Calculated properties

compound; space group; method; Hill shear modulus [GPa]; Young's modulus (Voigt–Reuss–Hill average) [GPa]; maximum zone-centre vibrational frequency of the computational cell [cm^-1]; mixing energy relative to ScZrIn and ScTiIn in the P63/mmc structure [meV per atom]; polycrystalline Poisson's ratio ν (Hill average); polycrystalline longitudinal elastic wave velocity v_l [km s⁻¹]
Sc4ZrTi3In4; C2/m; PET-OMat-S (machine-learned potential); 42.07; 107.3; 228.5; -0.111; 0.275; 4.910